DFT (r2SCAN) predicts that LiNb13O33 in C2/m, #12 has an atomic volume of 14.1 Å^3/atom.

DFT (PBEsol) gives In6GaN7 in R3, #146 (-1.2% [1-100] uniaxial strain) an energy relative to the unstrained structure of 1.084 meV atom⁻¹ and a uniaxial stress (tension positive) of -1.884 GPa.

hybrid DFT (HSE06) predicts that ScB4Sb5 in I-4, #82 has a calculated bandgap energy of 1.17 eV.

DFT (r2SCAN) predicts that LaPdPtGe2 in F222 (F222 order) has a crystal density of 9.946 g/cm^3, an average nearest-neighbor distance ⟨d_NN⟩ of 2.684 Å, a lattice constant a of 6.203 Å, a lattice parameter b of 10.11 Å and a c lattice constant of 18.72 Å.